[DFT-r2SCAN] NaLiZnGeSe4 [Pc] (remark: doubtful: the cell and its end members may not have kept one structure): energy of mixing from Li2ZnGeSe4 and Na2ZnGeSe4 in the Pc structure = 20.84 meV/atom